r2SCAN predicts that LaMgGa2Al2 (P-3m1) has an absorption cross section per particle volume (C_abs/V) for a small sphere immersed in water, 400 to 700 nm of 13 μm²/μm³ and an absorption cross section per particle volume (C_abs/V) for a small sphere immersed in water, 700 to 1350 nm of 3.7 μm²/μm³.
r2SCAN predicts that Y(SH)S (P21/m) has an average electron effective mass of 1.10 m_0.
r²SCAN+rVV10 shifted to the HSE06 gap gives Ba4Tb2Cd3S10 (Cmc21) (remark: 4f levels left out) an optical absorption edge at 1 μm⁻¹ (direct transitions only) of 3.01 eV, a calculated absorption threshold measured from the band-gap energy of 0.31 eV, an optical absorption edge at 10 μm⁻¹ (direct transitions only) of 3.76 eV, a direct absorption coefficient at 589 nm of 0.00 per μm and an ideal solar conversion efficiency of a 0.5 micron thick PV cell without phonon-assisted absorption of 4.2 %.
r²SCAN+rVV10 gives KYGeSe3 (P21/m) an E_form of -1.42 eV per atom.